Calculated properties

* one Al atom filling a single Si vacancy in the uppermost plane of the Ni/Si-terminated NiSi (111) facet, axes b < a < c: r2SCAN+rVV10 on rescaled rev-vdW-DF2 geometries (remark: the same calculation in rev-vdW-DF2 missed its lab check on pure metals) substitution energy of Al for Si relative to bulk Al and bulk Si -0.13 eV, segregation energy E_seg with respect to the same type of site at a depth of 4.9 Å (negative if this site is favoured) -0.06 eV
* one Br atom replacing one Al atom 4.0 Å under the Al-terminated (110) face of Al3Ta: r2SCAN+rVV10 on rescaled rev-vdW-DF2 geometries (remark: the same calculation in rev-vdW-DF2 missed its lab check on pure metals) substitution energy of Br for Al (Br referenced to gas-phase HBr minus ½ H2, Al to solid Al) 4.33 eV
* Sn substituting for one W atom at a depth of 3.1 Å in Si-terminated tetragonal WSi2(112): rev-vdW-DF2 (remark: this method missed its lab check on pure metals; metastable, as a structure with a displaced host atom lies lower) formation energy of substitutional Sn on the W site (relative to bulk solid α-Sn and W) 3.67 eV, segregation energy E_seg with respect to the same type of site at a depth of 5.1 Å (negative if this site is favoured) -0.75 eV
* Br in place of one Si atom in the top plane of the Mo/Si-terminated tetragonal MoSi2(110) surface, Br relaxes off the site: r2SCAN+rVV10 on rescaled rev-vdW-DF2 geometries (remark: the same calculation in rev-vdW-DF2 missed its lab check on pure metals) substitution energy of Br for Si (Br referenced to gas-phase HBr minus ½ H2, Si to solid Si) -0.66 eV, segregation energy E_seg with respect to the same type of site at a depth of 4.5 Å (negative if this site is favoured) -5.11 eV
* P_Ti defect at a depth of 4.5 Å in Si-terminated C49-TiSi2(021), axes a < c < b, P relaxes off the site: BEEF-vdW on rescaled rev-vdW-DF2 geometries (remark: the same calculation in rev-vdW-DF2 missed its lab check on pure metals; the real surface would probably be partly covered by its own adatoms; metastable, as a structure with a displaced host atom lies over 1 eV lower) E_form(P_Ti) with respect to PH3(g) − 3/2 H2(g) and solid Ti 4.36 eV
* single Pt dopant replacing a host atom 4.4 Å under the Mo(110) surface: RPBE on rescaled rev-vdW-DF2 geometries (remark: the same calculation in rev-vdW-DF2 missed its lab check on pure metals) substitution energy of Pt for Mo relative to bulk Pt and bulk Mo 0.35 eV
* Ti in place of one Rh atom in the top plane of the stepped Rh(211) surface: BEEF-vdW on rescaled rev-vdW-DF2 geometries (remark: the same calculation in rev-vdW-DF2 missed its lab check on pure metals) substitution energy of Ti for Rh relative to bulk Ti and bulk Rh -1.97 eV, segregation energy E_seg with respect to the same type of site at a depth of 4.5 Å (negative if this site is favoured) 0.24 eV
* Br-substituted RuAl(110) (one Al replaced in the terminating Al/Ru plane), Br relaxes off the site: BEEF-vdW on rescaled rev-vdW-DF2 geometries (remark: the same calculation in rev-vdW-DF2 missed its lab check on pure metals) substitution energy of Br for Al (Br referenced to gas-phase HBr minus ½ H2, Al to solid Al) 1.12 eV, segregation energy E_seg with respect to the same type of site at a depth of 4.2 Å (negative if this site is favoured) -3.60 eV
* substitutional C (Ru site, 0.2 Å deep) in Ru/Si-terminated RuSi(110) (CsCl prototype), C relaxes off the site: r2SCAN+rVV10 on rescaled rev-vdW-DF2 geometries (remark: the same calculation in rev-vdW-DF2 missed its lab check on pure metals) reaction energy for C substitution on the Ru site, consuming CH4(g) and producing 2 H2(g) and Ru(s) 4.02 eV, segregation energy E_seg with respect to the same type of site at a depth of 4.2 Å (negative if this site is favoured) -1.51 eV
* single Zn dopant replacing a host atom 2.2 Å under the W(110) surface: RPBE on rescaled rev-vdW-DF2 geometries (remark: the same calculation in rev-vdW-DF2 missed its lab check on pure metals) substitution energy of Zn for W relative to bulk Zn and bulk W 1.26 eV, segregation energy E_seg with respect to the same type of site at a depth of 4.4 Å (negative if this site is favoured) 0.10 eV
* single Al dopant replacing a host atom 0.7 Å under the Ru(10-10) surface: BEEF-vdW on rescaled rev-vdW-DF2 geometries (remark: the same calculation in rev-vdW-DF2 missed its lab check on pure metals) substitution energy of Al for Ru relative to bulk Al and bulk Ru -1.54 eV, segregation energy E_seg with respect to the same type of site at a depth of 4.6 Å (negative if this site is favoured) -0.86 eV
* nickel substituted for one titanium atom lying 1.3 Å beneath the aluminum-terminated (110) surface of gamma TiAl, indices of the four-atom cell: rev-vdW-DF2 (remark: this method missed its lab check on pure metals) E_f(Ni_Ti) referenced to solid Ti and FM bulk Ni 0.16 eV, segregation energy E_seg with respect to the same type of site at a depth of 4.2 Å (negative if this site is favoured) -0.09 eV
* one Mg atom filling a single Nb vacancy 3.3 Å beneath the Si-terminated (10-12) facet of NbSi2: r2SCAN+rVV10 on rescaled rev-vdW-DF2 geometries (remark: the same calculation in rev-vdW-DF2 missed its lab check on pure metals) substitution energy of Mg for Nb relative to bulk Mg and bulk Nb 2.75 eV, segregation energy E_seg with respect to the same type of site at a depth of 4.1 Å (negative if this site is favoured) -0.36 eV
* single W dopant replacing a host atom 4.4 Å under the Ir(111) surface: rev-vdW-DF2 (remark: this method missed its lab check on pure metals) substitution energy of W for Ir relative to bulk W and bulk Ir -1.28 eV
* Cu substituting for one Si atom at a depth of 4.4 Å in Co/Si-terminated CoSi(100): r2SCAN+rVV10 on rescaled rev-vdW-DF2 geometries (remark: the same calculation in rev-vdW-DF2 missed its lab check on pure metals; the slab may have a lower magnetic state; the clean slab may be magnetic) substitution energy of Cu for Si relative to bulk Cu and bulk Si 1.77 eV
* substitutional Mo on the Ni site 4.4 Å below the Ni-terminated δ-Ni2Si(100) surface, axes b < a < c: BEEF-vdW on rescaled rev-vdW-DF2 geometries (remark: the same calculation in rev-vdW-DF2 missed its lab check on pure metals; the clean slab may be magnetic) E_sub (Mo from Mo(s), Ni to FM Ni(s)) 0.98 eV
* Hf in place of one Al atom 4.1 Å below the Al/Co-terminated CoAl(110) surface: BEEF-vdW on rescaled rev-vdW-DF2 geometries (remark: the same calculation in rev-vdW-DF2 missed its lab check on pure metals) substitution energy of Hf for Al relative to bulk Hf and bulk Al 0.62 eV
* Ta in place of one Ti atom 1.3 Å below the Al-terminated Al3Ti(110) surface: rev-vdW-DF2 (remark: this method missed its lab check on pure metals) substitution energy of Ta for Ti relative to bulk Ta and bulk Ti 0.23 eV, segregation energy E_seg with respect to the same type of site at a depth of 4.0 Å (negative if this site is favoured) -0.04 eV
* Ru in place of one Co atom 3.8 Å below the Si-terminated CoSi2(111) surface: r2SCAN+rVV10 on rescaled rev-vdW-DF2 geometries (remark: the same calculation in rev-vdW-DF2 missed its lab check on pure metals; the thin clean slab is slightly more stable with its upper planes slid; a whole plane shifted sideways, so it may depend on the slab's size) E_sub (Ru from Ru(s), Co to FM Co(s)) 0.64 eV
* Cu substituted at the Ta position in non-crystalline Ta4N5, mean over sites: RPBE on r2SCAN geometries (remark: not checked against measurements; a learned potential made the glass) site-substitution energy against elemental bulk Cu and Ta 1.80 eV
* Mg substituting for one Ni atom at a depth of 0.2 Å in Al/Ni-terminated NiAl(110), Mg relaxes off the site: r2SCAN+rVV10 on rescaled rev-vdW-DF2 geometries (remark: the same calculation in rev-vdW-DF2 missed its lab check on pure metals) E_sub (Mg from Mg(s), Ni to FM Ni(s)) 0.36 eV, segregation energy E_seg with respect to the same type of site at a depth of 4.2 Å (negative if this site is favoured) -1.83 eV
* one N atom replacing one Si atom 0.4 Å under the Si-terminated (10-12) face of TaSi2, N relaxes off the site: BEEF-vdW on rescaled rev-vdW-DF2 geometries (remark: the same calculation in rev-vdW-DF2 missed its lab check on pure metals) E_form(N_Si) with respect to NH3(g) − 3/2 H2(g) and solid Si 0.99 eV, segregation energy E_seg with respect to the same type of site at a depth of 4.2 Å (negative if this site is favoured) -2.22 eV
* Ti in place of one Ni atom in the top plane of the ferromagnetic Ni(111) surface: r2SCAN+rVV10 on rescaled rev-vdW-DF2 geometries (remark: the same calculation in rev-vdW-DF2 missed its lab check on pure metals) E_sub (Ti from Ti(s), Ni to FM Ni(s)) -1.10 eV, segregation energy E_seg with respect to the same type of site at a depth of 4.0 Å (negative if this site is favoured) 0.11 eV
* Zr in place of one Si atom 4.6 Å below the Si-terminated NiSi2(111) surface: r2SCAN+rVV10 on rescaled rev-vdW-DF2 geometries (remark: the same calculation in rev-vdW-DF2 missed its lab check on pure metals) substitution energy of Zr for Si relative to bulk Zr and bulk Si 0.43 eV
* P in place of one Si atom 5.1 Å below the Si-terminated PtSi(011) surface, axes b < a < c: r2SCAN+rVV10 on rescaled rev-vdW-DF2 geometries (remark: the same calculation in rev-vdW-DF2 missed its lab check on pure metals) E_form(P_Si) with respect to PH3(g) − 3/2 H2(g) and solid Si 0.89 eV
* one nitrogen atom incorporated on the aluminum sublattice of Al3Sc at 4.9 Å below the Al/Sc-terminated (111) face, N relaxes off the site: BEEF-vdW on rescaled rev-vdW-DF2 geometries (remark: the same calculation in rev-vdW-DF2 missed its lab check on pure metals) E_form(N_Al) with respect to NH3(g) − 3/2 H2(g) and solid Al 1.15 eV